Simulation summary

r2SCAN+D3(BJ) run on NbTiSe4 (P2/m) finished: shortest bond length from Ti to its first coordination sphere = 2.550 angstrom, distance from Ti to its farthest first-shell neighbor = 2.563 angstrom
DFT (PBEsol) run on TiCs2F4Cl2 (C2/m) finished: shortest bond length from Ti to its first coordination sphere = 1.855 angstrom, distance from Ti to its farthest first-shell neighbor = 1.855 angstrom